An atomically thin sheet of TeAsCl [P3m1] (3 layers) was studied in LDA+SOC (remark: doubtful), where its electron work function equals 3.7 eV.
the Ag3Cu2Al3 (11-20) surface [P3m1] (5.7 Å film) was studied in DFT-PBEsol, where its electron work function equals 4.3 eV.